Within r2SCAN meta-GGA, monoclinic La₃Y₃P₂As₄ [C2] (uniaxial [010] strain of -1.5%) is found to have a density of electronic states g(E) within roughly 0.4 eV on either side of the Fermi level of 0.087 states/eV per atom, a strain-induced change in total energy of 2.171 meV per atom and a uniaxial tensile stress (negative in compression) of -1.733 GPa.

Within DFT (PBEsol), monoclinic WMoRuCo₅ [C2] is found to have a density of electronic states g(E) within roughly 0.4 eV on either side of the Fermi level of 0.898 states/eV per atom and an energy relative to the Amm2 ordering of -0.209 meV per atom.

tetragonal Ca₃Cu₂O₄Cl₂ [I4/mmm] (biaxial ε∥ = +1%, (100) plane) was studied in r2SCAN meta-GGA, where its density of electronic states g(E) within roughly 0.4 eV on either side of the Fermi level equals 0.142 states/eV per atom, its strain-induced change in total energy equals 0.914 meV per atom and its mean in-plane stress σ∥ (positive = tensile) equals 1.238 GPa.

trigonal Ta₂WN₃ [P3] (biaxial ε∥ = -4.5%, (0001) plane) was studied in DFT-LDA, where its density of electronic states g(E) within roughly 0.4 eV on either side of the Fermi level equals 0.395 states/eV per atom.

Within optB88-vdW, Sr3NiSb2O9 [P-3m1] is found to have a density of electronic states g(E) within roughly 0.4 eV on either side of the Fermi level of 0.257 states/eV per atom, a spin polarization P close to the Fermi level of -60.65 % and a largest single-site spin moment (m_max) of 1.553 Bohr magnetons.

Within mBEEF, Ba4Ru2SO7 [C2/m] is found to have a density of electronic states g(E) within roughly 0.4 eV on either side of the Fermi level of 0.543 states/eV per atom.

Within DFT (PBEsol), LaCo12 [I4/mmm] is found to have a density of electronic states g(E) within roughly 0.4 eV on either side of the Fermi level of 1.242 states/eV per atom, a spin polarization P close to the Fermi level of -65.55 % and a largest single-site spin moment (m_max) of 1.664 Bohr magnetons.

Within r2SCAN meta-GGA, rhombohedral V₂Ta₃Nb₂C₇ [R3m] (uniaxial [0001] strain of +1.6%) is found to have a density of electronic states g(E) within roughly 0.4 eV on either side of the Fermi level of 0.396 states/eV per atom, a strain-induced change in total energy of 3.860 meV per atom and a uniaxial tensile stress (negative in compression) of 7.269 GPa.

Within DFT (PBEsol), cubic LuMn₆Se₈ [Fm3̄m] (uniaxial [111] strain of -1%) (remark: not the ground state) is found to have a density of electronic states g(E) within roughly 0.4 eV on either side of the Fermi level of 0.893 states/eV per atom, a spin polarization P close to the Fermi level of -63.87 %, a largest single-site spin moment (m_max) of 3.911 Bohr magnetons, a strain-induced change in total energy of 0.185 meV per atom and a uniaxial tensile stress (negative in compression) of -0.206 GPa.

rhombohedral FeCu₂Al₄ [R3m] (ordered, space group R3m, 75% unlike pairs) was studied in DFT (PBEsol) (remark: doubtful: the average over energy may be far from the value at the Fermi level itself, and can even change the other way), where its density of electronic states g(E) within roughly 0.4 eV on either side of the Fermi level equals 0.426 states/eV per atom.

HfTi3MoS10 [P3m1] (on the lattice of HfTi3MoSe10) was studied in rev-vdW-DF2, where its density of electronic states g(E) within roughly 0.4 eV on either side of the Fermi level equals 0.364 states/eV per atom.

Within TM, monoclinic Hf₇Ga₂O₆ [C2/m] is found to have a density of electronic states g(E) within roughly 0.4 eV on either side of the Fermi level of 0.280 states/eV per atom.

Within rMS-RPBEl, trigonal TiNb₃S₈ [P3̄m1] is found to have a density of electronic states g(E) within roughly 0.4 eV on either side of the Fermi level of 0.488 states/eV per atom.

Within HSE06 hybrid DFT, orthorhombic Cu₂ZnGeSTe₃ [Amm2] is found to have a density of electronic states g(E) within roughly 0.4 eV on either side of the Fermi level of 0.202 states/eV per atom.

hexagonal Sc₅Ge₃ [P6₃/mcm] (biaxial ε∥ = -3%, (0001) plane) was studied in HSE06 hybrid DFT (remark: doubtful: the average over energy may be far from the value at the Fermi level itself, and can even change the other way), where its density of electronic states g(E) within roughly 0.4 eV on either side of the Fermi level equals 0.403 states/eV per atom.

Within HSE06 hybrid DFT, TiMo2Si3C6 [P3m1] is found to have a density of electronic states g(E) within roughly 0.4 eV on either side of the Fermi level of 0.232 states/eV per atom.

monoclinic Sn₃Cd₄SeTe₆ [C2/m] (same cell size and shape as Sn₃Ge₄SeTe₆) was studied in vdW-DF-cx, where its density of electronic states g(E) within roughly 0.4 eV on either side of the Fermi level equals 0.194 states/eV per atom.

IrCo3Ni [Imm2] (+1% biaxial strain in the (010) plane) was studied in r2SCAN meta-GGA, where its density of electronic states g(E) within roughly 0.4 eV on either side of the Fermi level equals 1.000 states/eV per atom, its largest single-site spin moment (m_max) equals 2.015 Bohr magnetons, its strain-induced change in total energy equals 1.109 meV per atom and its mean in-plane stress σ∥ (positive = tensile) equals 1.894 GPa.

Within DFT-LDA, ReSTe [Cm] is found to have a density of electronic states g(E) within roughly 0.4 eV on either side of the Fermi level of 0.348 states/eV per atom.

Within DFT (PBEsol), monoclinic Cr₆Al₂GaB₆ [C2/m] is found to have a density of electronic states g(E) within roughly 0.4 eV on either side of the Fermi level of 0.595 states/eV per atom.

monoclinic ScIn₂SiS₂ [C2/c] (at 4 GPa) was studied in BEEF-vdW, where its density of electronic states g(E) within roughly 0.4 eV on either side of the Fermi level equals 0.255 states/eV per atom.

tetragonal Sc₂TiN₃ [I4/mmm] was studied in DFT (PBEsol), where its density of electronic states g(E) within roughly 0.4 eV on either side of the Fermi level equals 0.227 states/eV per atom.

triclinic Ca₂CrAs₃ [P1̄] was studied in GAM (remark: doubtful: it relaxed to a cell whose proportions differ from the given one's by over 8%), where its density of electronic states g(E) within roughly 0.4 eV on either side of the Fermi level equals 0.535 states/eV per atom.

V5Rh6Ni [Immm] (-2% uniaxial strain along [100]) was studied in DFT (PBEsol), where its density of electronic states g(E) within roughly 0.4 eV on either side of the Fermi level equals 0.998 states/eV per atom, its strain-induced change in total energy equals 2.974 meV per atom and its uniaxial tensile stress (negative in compression) equals -3.571 GPa.

Within vdW-DF-cx, In8Al2N8BiSb [Pm] is found to have a density of electronic states g(E) within roughly 0.4 eV on either side of the Fermi level of 0.147 states/eV per atom.

orthorhombic Sc₄AsTeSeS [Imma] (ordered, space group Imma, 100% unlike pairs) was studied in DFT-LDA, where its density of electronic states g(E) within roughly 0.4 eV on either side of the Fermi level equals 0.435 states/eV per atom, its VRH shear modulus G equals 58.47 GPa, its isotropic Young's modulus in the Voigt–Reuss–Hill (VRH) scheme equals 146.1 GPa, its energy relative to the P2/m ordering equals 2.547 meV per atom, its Poisson's ratio (Voigt–Reuss–Hill average) equals 0.250 and its speed of sound (longitudinal, polycrystalline) equals 5.772 km/s.

Within HSE06 hybrid DFT, orthorhombic Hf₂ZrNi₄Si₄ [Immm] (uniaxial [001] strain of +2%) is found to have a density of electronic states g(E) within roughly 0.4 eV on either side of the Fermi level of 0.252 states/eV per atom, a strain-induced change in total energy of 5.663 meV per atom and a uniaxial tensile stress (negative in compression) of 6.119 GPa.

orthorhombic Mn₁₅Co [Cmmm] was studied in DFT (PBEsol) (remark: doubtful), where its density of electronic states g(E) within roughly 0.4 eV on either side of the Fermi level equals 1.315 states/eV per atom, its spin polarization P close to the Fermi level equals 3.22 %, its VRH shear modulus G equals 80.14 GPa, its isotropic Young's modulus in the Voigt–Reuss–Hill (VRH) scheme equals 197.0 GPa, its largest single-site spin moment (m_max) equals 1.267 Bohr magnetons and its Poisson's ratio (Voigt–Reuss–Hill average) equals 0.229.

monoclinic CuGe₂Bi₃ [Cc] (at 1 GPa) was studied in WC, where its density of electronic states g(E) within roughly 0.4 eV on either side of the Fermi level equals 0.226 states/eV per atom.

cubic Mo₂PdNiSi₂ [F4̄3m] was studied in DFT (PBEsol), where its density of electronic states g(E) within roughly 0.4 eV on either side of the Fermi level equals 1.008 states/eV per atom, its spin polarization P close to the Fermi level equals 9.21 % and its largest single-site spin moment (m_max) equals 0.996 Bohr magnetons.

tetragonal Rh₂CoBi [I4/mmm] (120° spin spiral) was studied in DFT (PBEsol), where its density of electronic states g(E) within roughly 0.4 eV on either side of the Fermi level equals 1.026 states/eV per atom, its largest single-site spin moment (m_max) equals 1.632 Bohr magnetons and its energy relative to the state initialized with parallel spins equals 75.23 meV per Co atom.

Within HSE06 hybrid DFT, Mo4Ag3O12 [Im-3] is found to have a density of electronic states g(E) within roughly 0.4 eV on either side of the Fermi level of 0.175 states/eV per atom.